Computed values

clean TiN(100), reaction MoCp2H2 → MoH2(C5H5)* + C5H5* (MoCp2H2 = bis(cyclopentadienyl)dihydridomolybdenum) at a full inhibitor layer of bis(dimethylamino)dimethylsilane (bound by SiMe2(NMe2)2 → SiC4H12N* + C2H6N*; 1.1 per nm²), 1.78 nm² supercell / r2SCAN+rVV10 (remark: not checked against measurements; its electronic state is in doubt) / activation barrier relative to the adsorbed state: 2.08 eV
a shorted capacitor of polar (Pca21) Hf0.5Zr0.5O2 (001) between Mo(110) electrodes, 8 cation planes thick, ordered alloy, at -1% biaxial strain, bcc Mo strained to fit the film, abrupt single-domain model, polarization counted from cubic fluorite / PBEsol on r2SCAN+rVV10 geometries (remark: the same calculation in r2SCAN+rVV10 missed its lab check; includes any change in the interface's bonding) / electron barrier change ΔΦ<sub>n</sub> upon polarization switching (away from the electrode minus toward it): 0.01 eV
polar orthorhombic HfO<sub>2</sub> (space group 29) with cation-site Pb at 9.38% and compensating O vacancies on 4.69% of the O sublattice, σ = 0, one Hf<sub>29</sub>Pb<sub>3</sub>O<sub>61</sub> SQS supercell, coherent polarization reversal with polar/spacer layer exchange / r2SCAN+rVV10 / mean anion–cation relative displacement: 0.495 Å / effective charge of an anion over its travel: -1.93 e
hydroxylated α-Al2O3(0001), with 15.3 bridging OH per nm², C atom (bonded to 2 H, N and C; one of 4 alike) of intact adsorbed Zr(NEtMe)4, coverage 0.73 per nm² / HSE06 ΔSCF on r2SCAN+rVV10 geometries (remark: its lab check passed, but had no case like this) / BE(C 1s) relative to E<sub>vac</sub> of the surface prior to adsorption (single-line experimental calibration): 289.81 eV
1L-In<sub>2</sub>S<sub>3</sub> (α-In<sub>2</sub>Se<sub>3</sub> type), +2% equibiaxial strain, relaxation seeded with a polar structure, top/bottom metal coordination 6/4 / LDA (remark: not checked against measurements) / VBM relative to the vacuum level above: -7.254 eV / conduction band edge E<sub>c</sub> relative to the vacuum level on the upper side: -6.204 eV
unsupported (101) slab of rutile GeO<sub>2</sub> (space group P42/mnm) containing 6 cation layers, 2×1 slab model with a 46 Å² cross section, 5 H<sub>2</sub>O added to each of its two faces / r2SCAN+rVV10 (remark: not checked against measurements; some molecules are loosely bound and turn easily; sensitive to the arrangement of H) / abs(E<sub>vac</sub>(top face) − E<sub>vac</sub>(bottom face)): 0.00 eV / shift in bulk-based ionization potential from the bare-slab value (averaged over both surfaces): -0.80 eV
clean Al(111), C atom (bonded to H, N and C; one of 2 alike) of intact adsorbed pyridine, adsorption density 0.91 nm⁻² / RPBE ΔSCF on r2SCAN+rVV10 geometries (remark: not checked against measurements) / core-level C 1s binding-energy shift (relative to C bonded to H, N and C in gaseous pyridine, after adding the adsorbate-free surface's work function): -2.00 eV
silicon, N<sub>i</sub> center, net magnetization 0 μB (q = +1), 1 μB (q = 0) / r2SCAN (remark: such values missed their lab check) / Franck–Condon relaxation energy in charge state +1 after a vertical transition from charge state 0: 0.14 eV / S<sub>HR</sub> in charge state +1, from the geometry of charge state 0: 7.5 / effective mode energy in charge state +1, one-dimensional +1/0 configuration coordinate: 19 meV / Franck–Condon relaxation energy in charge state 0 after a vertical transition from charge state +1: 0.09 eV / S<sub>HR</sub> in charge state 0, from the geometry of charge state +1: 4.0 / effective mode energy in charge state 0, one-dimensional +1/0 configuration coordinate: 23 meV
antipolar Pbca phase of Hf<sub>0.5</sub>Zr<sub>0.5</sub>O<sub>2</sub> with 3.12% of anion sites occupied by N and 1.56% of O sites left vacant for charge compensation, σ = 0, single SQS configuration, Hf<sub>16</sub>Zr<sub>16</sub>O<sub>61</sub>N<sub>2</sub> / r2SCAN+rVV10 / mean net Bader charge of Hf: 2.71 e / mean net Bader charge of Zr: 2.68 e / mean net Bader charge of O: -1.36 e / mean net Bader charge of N: -1.71 e
gas-phase ion-pair formation e⁻ + Ni(MeCp)(allyl) → Ni(MeCp)⁺ + allyl⁻ + e⁻ / r2SCAN-D4//ωB97X-D3(BJ) (remark: not checked against measurements; the double hybrid and the other functionals disagree; a ground state's spin is unsure) / thermochemical onset at 0 K: 9.60 eV
solid Os2(C5HF6N2)2(CO)6 (C5HF6N2 has SMILES FC(F)(F)c1cc(C(F)(F)F)[n-]n1), molecular crystal, SG P-421m, 2 f.u./primitive cell / PBE0-D4//rev-vdW-DF2 (remark: the same calculation in rev-vdW-DF2 missed its lab check on differences between like compounds; melting and decomposition are ignored; this method overstates metal-organics' vapor pressures, on average over tenfold) / common logarithm of the equilibrium vapor pressure in Pa at 25 °C: -1.6 / common logarithm of the equilibrium vapor pressure in Pa at 50 °C: -0.1 / common logarithm of the equilibrium vapor pressure in Pa at 100 °C: 2.4 / common logarithm of the equilibrium vapor pressure in Pa at 150 °C: 4.2 / temperature at which the vapour pressure of the solid reaches 1 Torr: 367 K
Ta<sub>2</sub>O<sub>5</sub> glass, one H2 molecule, closest guest–host pair H···O at 2.11 Å, in one cell's bottleneck, bounded by a ring of 6 Ta plus 6 O and centred 1.74 Å from the nearest atom of the glass without the guest / rev-vdW-DF2 on r2SCAN+rVV10 geometries (remark: not checked against measurements; a learned potential made the glass; bonds of the glass change) / activation energy of permeability (peak of the lowest-barrier path across the glass, gas-phase reference): 1.43 eV / overall diffusion barrier along the optimal minimum-energy path (MEP) through the glass, referenced to the lowest-energy site: 1.61 eV
an isolated pair of neutral Ca and Mo atoms, lowest electronic state found, relative to the separate atoms / scalar-relativistic LDA (remark: not checked against measurements) / interaction energy at a separation of 0.25 Å: 8870.4 eV / interaction energy at a separation of 0.3 Å: 5876.0 eV / interaction energy at a separation of 0.35 Å: 4045.4 eV / interaction energy at a separation of 0.4 Å: 2794.9 eV / interaction energy at a separation of 0.45 Å: 1999.5 eV / interaction energy at a separation of 0.5 Å: 1473.6 eV
primitive tetragonal YRh<sub>4</sub>B<sub>4</sub>, structure optimized with r2SCAN / r2SCAN+SOC / resistivity–mean free path product for transport along a, constant-λ approximation: 13.1 ×10⁻¹⁶ Ω m² / ρ₀λ product along c (constant mean free path approximation): 17.6 ×10⁻¹⁶ Ω m² / constant-mean-free-path ρλ (harmonic mean over the three principal axes): 14.3 ×10⁻¹⁶ Ω m²
N on O's site in amorphous In-Ga-Zn oxide (In:Ga:Zn = 3:2:1), at an O site originally bonded to Ga at 2.00 Å, In at 2.15 Å, In at 2.17 Å, In at 2.23 Å, Fermi level at the conduction band minimum, against ½N2 and ½O2 / HSE06 (remark: a learned potential made the glass; not checked against measurements, and a related check on crystals missed; a single hole may be bound too weakly; one site in one model) / E^f (q = 0): 5.08 eV
clean GaN(11-20), reaction N2H4(g) → N2H3* + H* (dissociative adsorption; N2H3 goes to the Ga atom and H to the N atom) at two bonded surface atoms (bare Ga and bare N), 1.14 nm² cell / r2SCAN+rVV10 / ZPE(TS) − ZPE(adsorbed reactants): -0.12 eV / ΔZPE‡ relative to the separated reactants: -0.07 eV / ZPE correction to the pre-reaction adsorption energy: 0.06 eV / zero-point correction to the reaction energy (from the separated reactants to the product): 0.06 eV